Simulation summary

Within PBEsol ΔSCF on r²SCAN+rVV10 geometries, a C atom (in C6H20HfN3O3Zr; bonded to 3 H and N; one of 6 alike) of the adsorbed product of the step Hf-O-H* + Zr(NMe2)4 → Hf-O-Zr(NMe2)3* + HNMe2 (earlier: HfCl4 binds at O-H and loses Cl as HCl, then H2O replaces the grafted group's Cl with OH, releasing HCl (three times)) on (101) surface of α-cristobalite SiO2 with a single-silanol density of 4.9 nm⁻² (coverage 0.61 per nm²) (remark: its lab check passed, but had no case like this; the product may have lower forms) is found to have a BE(C 1s) relative to E_vac of the surface prior to adsorption (single-line experimental calibration) of 290.71 eV.

Within r²SCAN ΔSCF on r²SCAN+rVV10 geometries, a C atom (in CH3O; bonded to 3 H and O) of reacted MeOH (split into CH3O (on Ga) and H (on N)) on clean GaN(10-10) (coverage 1.01 per nm²) (remark: its lab check passed, but had no case like this; other products may be lower) is found to have a BE(C 1s) relative to E_vac of the surface prior to adsorption (single-line experimental calibration) of 290.25 eV.

A C atom (in C2H6Al; bonded to 3 H and Al) of reacted AlMe2Cl (split into C2H6Al (on W) and Cl (on W)) on W(110) (clean surface) (coverage 0.88 per nm²) was studied in PBEsol ΔSCF on r²SCAN+rVV10 geometries (remark: its lab check passed, but had no case like this; other products may be lower), where its C 1s core-level binding energy (CLBE, Fermi-level reference, aligned to one measured peak) equals 283.33 eV.

A C atom (bonded to 2 H, C and Al; one of 3 alike) of gaseous triisobutylaluminium (Al(iBu)3) (isolated molecule) was studied in PBEsol ΔSCF on r²SCAN+rVV10 geometries (remark: its lab check passed, but lacked some of these elements), where its C 1s core ionization energy (vacuum-level reference, calibrated using one measured peak) equals 289.06 eV and its C 1s binding energy shift relative to C bonded to 4 H in gas-phase CH4 equals -1.78 eV.

A C atom (bonded to 3 H and B, and to Rh of the surface; one of 3 alike) of intact adsorbed BMe3 on Rh(111) (clean surface) (coverage 1.01 per nm²) was studied in PBEsol ΔSCF on r²SCAN+rVV10 geometries (remark: its lab check passed, but had no case like this), where its C 1s core-level binding energy (CLBE, Fermi-level reference, aligned to one measured peak) equals 283.60 eV.

Within PBEsol ΔSCF on r²SCAN+rVV10 geometries, a C atom (in C5H6F3O2; bonded to H, O and 2 C) of reacted trifluoroacetylacetone (enol) (turned into C5H6F3O2 (with H from the slab, on Si)) on Si(100)-(2×1), with one H on each dimer atom (coverage 0.85 per nm²) (remark: its lab check passed, but had no case like this; other products may be lower) is found to have a BE(C 1s) relative to E_vac of the surface prior to adsorption (single-line experimental calibration) of 291.65 eV.

A C atom (bonded to 2 H, C and S) of intact adsorbed HexSH on amorphous HfO2 bearing 6.7 OH groups per square nanometer (coverage 0.84 per nm²) was studied in PBEsol ΔSCF on r²SCAN+rVV10 geometries (remark: its lab check passed, but had no case like this; one small patch, and a learned potential made the glass), where its BE(C 1s) relative to E_vac of the surface prior to adsorption (single-line experimental calibration) equals 290.05 eV.

Within RPBE ΔSCF on r²SCAN+rVV10 geometries, a C atom (in CH3N; bonded to 3 H and N) of the adsorbed product of the step NMe2* → NMe* + CH3* (earlier: NMe2 is adsorbed alone) on Ru(0001) (clean surface) (coverage 0.99 per nm²) (remark: its lab check passed, but had no case like this; the product may have lower forms) is found to have a C 1s core-level binding energy (CLBE, Fermi-level reference, aligned to one measured peak) of 285.18 eV.

Within PBEsol ΔSCF on r²SCAN+rVV10 geometries, a C atom (bonded to 3 H and Si; C-Si 1.84 Å) of intact adsorbed SiMe2(NMe2)2 on amorphous Al2O3 with 7.2 OH per nm² (coverage 0.90 per nm²) (remark: its lab check passed, but had no case like this; one small patch, and a learned potential made the glass; the surface is metastable, as it has a lower form) is found to have a BE(C 1s) relative to E_vac of the surface prior to adsorption (single-line experimental calibration) of 289.64 eV.

A C atom (in C2H6Si; bonded to 3 H and Si; one of 2 alike) of the adsorbed product of the step SiMe3* → SiMe2* + Me* (earlier: SiMe3(NMe2) dissociates at its bond to NMe2) on bare Al(111) (coverage 0.91 per nm²) was studied in r²SCAN ΔSCF on r²SCAN+rVV10 geometries (remark: its lab check passed, but had no case like this; the product may have lower forms), where its C 1s core-level binding energy (CLBE, Fermi-level reference, aligned to one measured peak) equals 283.86 eV.

A C atom (bonded to 3 H and N; one of 6 alike) of intact adsorbed HfCp(NMe2)3 on clean RuAl(110) (coverage 1.00 per nm²) was studied in PBEsol ΔSCF on r²SCAN+rVV10 geometries (remark: its lab check passed, but had no case like this; partly dissociated, with a bond stretched by over 18%; at best metastable, as a reacted form is lower), where its C 1s core-level binding energy (CLBE, Fermi-level reference, aligned to one measured peak) equals 285.44 eV.

Within PBEsol ΔSCF on r²SCAN+rVV10 geometries, a C atom (bonded to 2 H and 2 C) of intact adsorbed (2,4-dimethylpentadienyl)(ethylcyclopentadienyl)ruthenium on Mo(110) (clean surface) (coverage 0.89 per nm²) (remark: its lab check passed, but had no case like this; partly dissociated, with a bond stretched by over 18%; the hole is probably overscreened in this small cell; a charge-transfer final state, so the main line may lie higher) is found to have a C 1s core-level binding energy (CLBE, Fermi-level reference, aligned to one measured peak) of 285.74 eV.

Within PBEsol ΔSCF on r²SCAN+rVV10 geometries, a C atom (in C4H10Ga; bonded to 2 H, C and Ga; one of 2 alike) of the adsorbed product of the step N-H* + GaEt3 → N-GaEt2* + C2H6 on β-Si3N4(0001) (6.0 NH2/nm², 6.0 NH/nm²) (coverage 0.67 per nm²) (remark: its lab check passed, but had no case like this; the product may have lower forms) is found to have a BE(C 1s) relative to E_vac of the surface prior to adsorption (single-line experimental calibration) of 287.38 eV.

A C atom (bonded to 3 H and N) of intact adsorbed MeNHNH2 on Cu(111) (clean surface) (coverage 1.14 per nm²) was studied in RPBE ΔSCF on r²SCAN+rVV10 geometries (remark: its lab check passed, but had no case like this; the hole is probably overscreened in this small cell), where its C 1s core-level binding energy (CLBE, Fermi-level reference, aligned to one measured peak) equals 286.53 eV.

A C atom (bonded to 2 H, C and S) of intact adsorbed BuSH on 0.25 ML O(fcc)/Ir(111)-(2×2) (coverage 0.98 per nm²) was studied in r²SCAN ΔSCF on r²SCAN+rVV10 geometries (remark: its lab check passed, but had no case like this), where its C 1s core-level binding energy (CLBE, Fermi-level reference, aligned to one measured peak) equals 284.67 eV.

A C atom (bonded to 2 H and 2 C) of intact adsorbed EtCOOH on clean (010)-oriented NiSi surface (Pnma convention, b shorter than a and c) (coverage 0.89 per nm²) was studied in RPBE ΔSCF on r²SCAN+rVV10 geometries (remark: its lab check passed, but had no case like this; the thin slab distorts; the surface is metastable, as it has a lower form; at best metastable, as a reacted form is lower; a bond of the surface opens), where its C 1s core-level binding energy (CLBE, Fermi-level reference, aligned to one measured peak) equals 284.79 eV.

A C atom (in C9H17N2Zr; bonded to 3 H and N; one of 4 alike) of the adsorbed product of the step O-H* + ZrCp(NMe2)3 → O-Zr(C5H5)(NMe2)2* + HNMe2 on hydroxyl-covered hexagonal La2O3(0001) bearing 10.0 OH groups per square nanometer (coverage 0.83 per nm²) was studied in HSE06 ΔSCF on r²SCAN+rVV10 geometries (remark: its lab check passed, but had no case like this; one of several forms of this termination; the surface is metastable, as it has a lower form; the product may have lower forms; a little less sure, as it converged slowly), where its BE(C 1s) relative to E_vac of the surface prior to adsorption (single-line experimental calibration) equals 289.14 eV.

A C atom (in C2H5O; bonded to 3 H and C) of reacted EtOH (split into C2H5O (on Ta) and H (on Ta)) on Ta(110) (clean surface) (coverage 0.81 per nm²) was studied in RPBE ΔSCF on r²SCAN+rVV10 geometries (remark: other products may be lower), where its C 1s core-level binding energy (CLBE, Fermi-level reference, aligned to one measured peak) equals 285.00 eV.

A C atom (bonded to 3 H and Si; C-Si 1.88 Å; one of 4 alike) of gaseous (bis(trimethylsilyl)amido)diethylindium (InEt2(hmds)) (isolated molecule) was studied in PBEsol ΔSCF on r²SCAN+rVV10 geometries (remark: its lab check passed, but lacked some of these elements), where its C 1s core ionization energy (vacuum-level reference, calibrated using one measured peak) equals 289.31 eV and its C 1s binding energy shift relative to C bonded to 4 H in gas-phase CH4 equals -1.53 eV.

Within HSE06 ΔSCF on r²SCAN+rVV10 geometries, a C atom (in C3H9Si; bonded to 3 H and Si; one of 3 alike) of reacted SiMe3Cl (split into C3H9Si (on O) and Cl (on Zn)) on (0001) face of wurtzite-structure ZnO after hydroxylation, carrying 5.6 OH bridges per nm² (coverage 0.92 per nm²) (remark: its lab check passed, but had no case like this; the slab has an unscreened polarization field; the slab's own field lowers the top's lines by roughly 0.2 eV against the substrate's; other products may be lower) is found to have a BE(C 1s) relative to E_vac of the surface prior to adsorption (single-line experimental calibration) of 287.36 eV.

A C atom (bonded to 3 H and C; one of 2 alike) of intact adsorbed iPrOH on Co(0001) (clean surface) (coverage 1.19 per nm²) was studied in r²SCAN ΔSCF on r²SCAN+rVV10 geometries (remark: the hole is probably overscreened in this small cell), where its C 1s core-level binding energy (CLBE, Fermi-level reference, aligned to one measured peak) equals 284.80 eV.

A C atom (bonded to 3 H and Al; one of 3 alike) of gaseous trimethylaluminium (AlMe3) (isolated molecule) was studied in PBEsol ΔSCF on r²SCAN+rVV10 geometries (remark: its lab check passed, but lacked some of these elements), where its C 1s core ionization energy (vacuum-level reference, calibrated using one measured peak) equals 289.54 eV and its C 1s binding energy shift relative to C bonded to 4 H in gas-phase CH4 equals -1.30 eV.

A C atom (in a molecule with no bond to the surface; bonded to 3 C and Ru; one of 2 alike) of intact adsorbed Ru(EtCp)2 on amorphous InGaZnO4 with 6.9 OH per nm² (coverage 0.86 per nm²) was studied in HSE06 ΔSCF on r²SCAN+rVV10 geometries (remark: its lab check passed, but had no case like this; one small patch, and a learned potential made the glass; the surface is metastable, as it has a lower form), where its BE(C 1s) relative to E_vac of the surface prior to adsorption (single-line experimental calibration) equals 289.67 eV.

A C atom (bonded to 2 H and C, and to Ni of the surface; one of 2 alike) of intact adsorbed C2H4 on clean NiAl(110) (coverage 1.08 per nm²) was studied in r²SCAN ΔSCF on r²SCAN+rVV10 geometries (remark: its lab check passed, but had no case like this), where its C 1s core-level binding energy (CLBE, Fermi-level reference, aligned to one measured peak) equals 283.96 eV.

A C atom (in C2F3O; bonded to O and C, and to Co of the surface) of reacted CF3COOH (split into OH (on Co and Si) and C2F3O (on Co and Si)) on clean Si-Co-Si trilayer-terminated CoSi2(111) (coverage 0.91 per nm²) was studied in RPBE ΔSCF on r²SCAN+rVV10 geometries (remark: its lab check passed, but had no case like this; other products may be lower), where its C 1s core-level binding energy (CLBE, Fermi-level reference, aligned to one measured peak) equals 284.97 eV.

Within HSE06 ΔSCF on r²SCAN+rVV10 geometries, a C atom (in C3H9Si; bonded to 3 H and Si; one of 3 alike) of the adsorbed product of the step Ge-H* + SiMe3(NMe2) → Ge-SiMe3* + HNMe2 on Ge(100)-(2×1), with one H on each dimer atom (coverage 0.78 per nm²) (remark: its lab check passed, but had no case like this; the product may have lower forms) is found to have a BE(C 1s) relative to E_vac of the surface prior to adsorption (single-line experimental calibration) of 288.83 eV.

Within HSE06 ΔSCF on r²SCAN+rVV10 geometries, a C atom (in C2H6N; bonded to 3 H and N; one of 2 alike) of the adsorbed product of the step Hf(NMe2)4 → Hf(NMe2)3* + NMe2* on pristine (101) facet of anatase TiO2 (coverage 0.86 per nm²) (remark: its lab check passed, but had no case like this; the product may have lower forms) is found to have a BE(C 1s) relative to E_vac of the surface prior to adsorption (single-line experimental calibration) of 290.51 eV.

A C atom (bonded to 2 H, C and In) of gaseous (3-dimethylaminopropyl)dimethylindium (InMe2(dmp)) (isolated molecule) was studied in RPBE ΔSCF on r²SCAN+rVV10 geometries (remark: its lab check passed, but lacked some of these elements), where its C 1s core ionization energy (vacuum-level reference, calibrated using one measured peak) equals 288.77 eV and its C 1s binding energy shift relative to C bonded to 4 H in gas-phase CH4 equals -2.07 eV.

A C atom (bonded to 3 C) of gaseous ethylbenzene (PhEt) (isolated molecule) was studied in PBEsol ΔSCF on r²SCAN+rVV10 geometries, where its C 1s core ionization energy (vacuum-level reference, calibrated using one measured peak) equals 290.33 eV and its C 1s binding energy shift relative to C bonded to 4 H in gas-phase CH4 equals -0.51 eV.

A C atom (in C2H6N; bonded to 3 H and N; C-N 1.44 Å) of reacted Zr(NMe2)4 (split into C6H18N3Zr (on O and Zr) and C2H6N (on Zr)) on clean m-ZrO2(-111) (coverage 0.75 per nm²) was studied in PBEsol ΔSCF on r²SCAN+rVV10 geometries (remark: its lab check passed, but had no case like this; other products may be lower), where its BE(C 1s) relative to E_vac of the surface prior to adsorption (single-line experimental calibration) equals 290.06 eV.

A C atom (bonded to 3 H and C; one of 2 alike) of gaseous acetone (isolated molecule) was studied in r²SCAN ΔSCF on r²SCAN+rVV10 geometries, where its C 1s core ionization energy (vacuum-level reference, calibrated using one measured peak) equals 291.13 eV, its C 1s binding energy shift relative to C bonded to 4 H in gas-phase CH4 equals 0.29 eV, its initial-state contribution to the C 1s core-level shift relative to C bonded to 4 H in gas-phase CH4 equals 0.76 eV and its C 1s BE shift due to final-state effects, referenced to C with 4 bonded H neighbors in CH4 vapor equals -0.47 eV.

A C atom (bonded to 2 C and O) of intact adsorbed acetylacetone (enol) on clean AlN(10-10) (coverage 1.08 per nm²) was studied in HSE06 ΔSCF on r²SCAN+rVV10 geometries (remark: its lab check passed, but had no case like this; at best metastable, as a reacted form is lower), where its BE(C 1s) relative to E_vac of the surface prior to adsorption (single-line experimental calibration) equals 291.07 eV.